DFT-r2SCAN run on ScV2Al20(100) in Fd-3m, #227, 4 Al termination above Al and, on the other side, 2 Al termination above ScAl4 finished: surface energy γ̄ (mean of top and bottom surfaces) = 1.16 J/m2, isotropic part of the mean tensile surface stress = 2.8 N/m
DFT-r2SCAN run on Mg3W2Al18(111) in Fd-3m, #227, Mg termination above 3 Al and, on the other side, 3 Al termination above 3 Al and 6 Al finished: surface energy γ̄ (mean of top and bottom surfaces) = 1.08 J/m2, isotropic part of the mean tensile surface stress = 2.6 N/m
DFT-r2SCAN run on GaCr4S8 in F-43m, (311) surface, ending in Cr over 2 S (out of 3 S) and Cr and, on the other side, ending in S (out of 3 S) over S, Ga and 2 Cr finished: surface energy γ̄ (mean of top and bottom surfaces) = 0.56 J/m2, isotropic part of the mean tensile surface stress = 0.5 N/m
DFT-r2SCAN run on Sc6Al2N in Fm-3m, (110) surface, ending in 4 Sc over Sc2Al2N and, on the other side, ending in Sc2Al2N over 4 Sc finished: surface energy γ̄ (mean of top and bottom surfaces) = 1.63 J/m2, isotropic part of the mean tensile surface stress = 1.1 N/m
DFT-r2SCAN run on TiCuSn in P63mc, (0001) surface, ending in half a plane of Ti over Cu and, on the other side, ending in half a plane of Ti over Sn finished: surface energy γ̄ (mean of top and bottom surfaces) = 1.32 J/m2, isotropic part of the mean tensile surface stress = 0.7 N/m
DFT-r2SCAN run on NaPb2IO6(100) in P2_1/c, #14, half a plane of Na termination above O finished: surface energy γ̄ (mean of top and bottom surfaces) = 0.44 J/m2, isotropic part of the mean tensile surface stress = 0.5 N/m
r2SCAN+rVV10 run on Cu2CdSnTeSe3(110) in Cm, #8, half a plane of Te termination above Cu and, on the other side, half a plane of Te termination above Cd finished: surface energy γ̄ (mean of top and bottom surfaces) = 0.63 J/m2, isotropic part of the mean tensile surface stress = 0.6 N/m
r2SCAN+rVV10 run on Pr4Bi3 in I-43d, (100) surface, ending in half a plane of Pr over Bi and, on the other side, ending in half a plane of Pr over 2 Bi finished: surface energy γ̄ (mean of top and bottom surfaces) = 0.93 J/m2, isotropic part of the mean tensile surface stress = 0.1 N/m
DFT-r2SCAN run on RhSn2 in Cmce, (001) surface, ending in 2 Sn over Sn and, on the other side, ending in Sn over 2 Rh finished: surface energy γ̄ (mean of top and bottom surfaces) = 1.20 J/m2, isotropic part of the mean tensile surface stress = 0.1 N/m
DFT-r2SCAN run on Ca10Si6F(112) in I-42m, #121, Ca termination above 2 Ca and, on the other side, Ca2F termination above Ca and 2 Ca finished: surface energy γ̄ (mean of top and bottom surfaces) = 0.76 J/m2, isotropic part of the mean tensile surface stress = 0.9 N/m
DFT-r2SCAN run on Mg2Ir5GaB2(110) in P4/mbm, #127, 2 Ga termination above MgIr2 and, on the other side, MgIr2 termination above B finished: surface energy γ̄ (mean of top and bottom surfaces) = 2.09 J/m2, isotropic part of the mean tensile surface stress = 2.3 N/m
r2SCAN+rVV10 run on ZnInGeAs3 in Cm, (001) surface, ending in As over In and, on the other side, ending in Zn over As finished: surface energy γ̄ (mean of top and bottom surfaces) = 0.99 J/m2, isotropic part of the mean tensile surface stress = -0.5 N/m
DFT-r2SCAN run on Ca2In in Pnma, (100) surface, ending in Ca over In and, on the other side, ending in Ca over Ca finished: surface energy γ̄ (mean of top and bottom surfaces) = 0.63 J/m2, isotropic part of the mean tensile surface stress = 0.3 N/m
DFT-r2SCAN run on CoNi5 in P4/mmm, (001) surface, ending in Ni over Ni, Ni and Co and, on the other side, ending in Ni over Ni and Co finished: surface energy γ̄ (mean of top and bottom surfaces) = 2.60 J/m2, isotropic part of the mean tensile surface stress = 2.5 N/m
DFT-r2SCAN run on Ta3SiN in Cmcm, (001) surface, ending in Ta over N and, on the other side, ending in TaSi over Ta finished: surface energy γ̄ (mean of top and bottom surfaces) = 2.49 J/m2, isotropic part of the mean tensile surface stress = 4.0 N/m
DFT-r2SCAN run on La4Os6O19(110) in I23, #197, O termination above LaO3 and, on the other side, O termination above Os finished: surface energy γ̄ (mean of top and bottom surfaces) = 1.44 J/m2, isotropic part of the mean tensile surface stress = 0.6 N/m
DFT-r2SCAN run on weberite-type Ag2MgInF7(013), 3 F termination above Ag3In and, on the other side, 2 F termination above F finished: surface energy γ̄ (mean of top and bottom surfaces) = 0.58 J/m2, occupied surface-state level above the bulk VBM = 0.70 eV, isotropic part of the mean tensile surface stress = 0.7 N/m
DFT-r2SCAN run on Nb4WMo3 in P4/mmm, (100) surface, ending in WMo3 over 4 Nb and, on the other side, ending in 4 Nb over WMo3 finished: surface energy γ̄ (mean of top and bottom surfaces) = 3.39 J/m2, isotropic part of the mean tensile surface stress = 2.4 N/m
DFT-r2SCAN run on La3Sn in Pm-3m, (110) surface, ending in LaSn over 2 La and, on the other side, ending in 2 La over LaSn finished: surface energy γ̄ (mean of top and bottom surfaces) = 0.95 J/m2, isotropic part of the mean tensile surface stress = 0.7 N/m
DFT-r2SCAN run on Y2Au2In in P4/mbm, (100) surface, ending in In over Au and, on the other side, ending in Au over Y finished: surface energy γ̄ (mean of top and bottom surfaces) = 1.21 J/m2, isotropic part of the mean tensile surface stress = 1.6 N/m
DFT-r2SCAN run on C14 HfFe2 in P63/mmc, (0001) surface, ending in half a plane of Hf over Fe and, on the other side, ending in half a plane of Hf over 3 Fe finished: surface energy γ̄ (mean of top and bottom surfaces) = 2.75 J/m2, isotropic part of the mean tensile surface stress = 2.1 N/m
DFT-r2SCAN run on YZr4O9(10-1) in P1, #1, half a plane of O termination above 2 O and Zr and, on the other side, half a plane of O termination above 4 O finished: surface energy γ̄ (mean of top and bottom surfaces) = 0.86 J/m2, isotropic part of the mean tensile surface stress = 1.9 N/m
r2SCAN+rVV10 run on Cu2InGaTe2Se2(110) in C2, #5, Te termination above Ga and, on the other side, Cu termination above Se finished: surface energy γ̄ (mean of top and bottom surfaces) = 0.53 J/m2, isotropic part of the mean tensile surface stress = 0.1 N/m
DFT-r2SCAN run on Y4Ge3(110) in I-43d, #220, half a plane of Ge termination above YGe finished: surface energy γ̄ (mean of top and bottom surfaces) = 1.43 J/m2, isotropic part of the mean tensile surface stress = 0.1 N/m